- ordered Mg0.5Cd0.5Te [P3m1, trigonal], Li-for-Cd substitution: r2SCAN+rVV10 with HSE06 band edges (remark: further charges may be stable) 300 K emission peak width (FWHM) for capture of a CBM electron by the 0 charge state 0.34 eV